At the harmonic transition-state theory on RPBE//rev-vdW-DF2 level, the reaction Ru(EtCp)2* → Ru(EtCp)* + (EtCp)* on Ru(10-15) precovered with 1.2 (EtCp) per nm² (A = 1.69 nm²) (remark: may be too fast, as any rise to the separated fragments isn't counted) shows a decadic logarithm of the reactive sticking coefficient at 300 °C in the absence of blocking by the layer of -11.5.